DFT results

amorphous InGaZnO_x (In/Ga/Zn molar ratio 1/1/2), O atom (neighbours Ga at 1.82 Å (which has 3 O), Zn at 1.87 Å (4 O), Zn at 1.95 Å (4 O); 3.23 Å from the defect) at an O vacancy holding one H (charge 0; as H on metal; the missing O was bonded to 1 Ga and 3 Zn; nearest metals Zn at 1.8 Å, Ga at 1.8 Å, Zn at 2.9 Å, Zn at 3.4 Å and Zn at 3.4 Å)
functional: LAK on r²SCAN geometries
remark: a learned potential made the glass; this form is never the stable one in HSE06
atomic s spin population ρs in the PAW sphere: 0.006 electrons
p-electron spin moment of the atom within its PAW sphere: 0.091 electrons

HZO (space group Pc, monoclinic), interstitial H atom (H_{i}), polar orthorhombic phase, Hf and Zr in alternate (001) planes, charge 0, spin 1/2, about C1 symmetry, nucleus: O with 2 Hf at 2.12 to 2.27 Å and 2 Zr at 2.14 to 2.22 Å, 2.22 Å from the atom with the most spin
functional: DD-PBE0 on HSE06 geometries
remark: this charge is never the stable one
isotropic ¹⁷O hyperfine constant A_iso: -11.4 MHz
electron–nuclear dipolar coupling constant T for ¹⁷O (A∥ = A_iso + 2T): -6.40 MHz
net unpaired spin inside the atomic Voronoi polyhedron: 0.056 electrons

intermediate in the aqueous cleavage of the Si-O bond of C8H24O4Si4 (SMILES C[Si]1(C)O[Si](C)(C)O[Si:1](C)(C)[O:2][Si](C)(C)O1, between its mapped atoms) by OH⁻, 3 further explicit waters, etchant at 1 mol/L, associative path; at this point: adduct
functional: B3LYP-D4/C-PCM
d(Si–O) for the bond to the leaving group: 1.859 Å

SiO2:N on Si(001), Si dangling bond (backed by three Si, a centre of the Pb family) near the interface, 1.0 Å into the Si from interface 1, total charge 0, reaction: Si• + H2 → Si-H + H
functional: r²SCAN
remark: one path at one site in one model; the released atom ends up bonded, not free; the same calculation in HSE06 missed its lab check
forward activation energy: 0.24 eV
activation energy for the reverse reaction, Ea,r: 0.26 eV
total-energy change from initial to final state: -0.02 eV

amorphous SiO2 film surface with an areal OH density of 4.1/nm², diethylzinc adsorbed on a full inhibitor layer of (dimethylamino)trimethylsilane (bound by SiMe3(NMe2) + H* → SiC3H9* + C2H7N; 2.8 per nm²), 1.45 nm² supercell, gas pressure 10 Pa
functional: transition-state theory on rev-vdW-DF2//r²SCAN+rVV10
remark: not checked against measurements; one patch of a glass that a learned potential made; the slab has a lower form; with estimated vibrations
log10 of the equilibrium fractional coverage by the intact molecule at 250 °C, ignoring reactions: -9.4

Si4O5N2 glass, one H2O molecule, at the bottleneck of one simulation cell, within a ring of 6 Si, 1 N and 5 O, centered 1.91 Å from the nearest atom of the unperturbed glass, shortest contact H···O 1.88 Å
functional: transition-state theory on r²SCAN+rVV10
remark: not checked against measurements; a learned potential made the glass; for the intact gas, which may also react with the glass; uncertain by an order of magnitude or more; a real film may be far more permeable
log10 P at 200 °C for that cell (dilute-gas permeability P in mol/(m·s·Pa)): -23.5
log10 P at 400 °C for that cell (dilute-gas permeability P in mol/(m·s·Pa)): -21.1
log10 P at 900 °C for that cell (dilute-gas permeability P in mol/(m·s·Pa)): -18.4

the Cu vacancy on Al/Cu-terminated C2/m CuAl(20-1), top atoms shifted to the lowest form found in the cut's own cell, cell with β = 125°
functional: RPBE
remark: not checked against measurements; this form of the face wouldn't be stable in equilibrium
effective formation energy at 300 °C relative to the stoichiometric bulk crystal: 0.10 eV

splitting of the germanium model compound Ge(GeH3)(OH)2-GeH3 at the Ge-Ge bond by the H2F3⁻ anion in water, 3 extra explicit H2O, [etchant] = 1 M, associative pathway
functional: LC-ωPBE-D3(BJ)/SMD//B3LYP-D4
remark: this method missed its lab check; ωB97M-V's barriers for Ge and SiGe are far above those from measured etch rates
effective activation Gibbs energy at 25 °C (maximum rise above the lowest preceding minimum, reactants included): 138.8 kJ/mol
log10 of the per-bond transition state theory rate in s⁻¹ at 25 °C in 1 M etchant: -11.5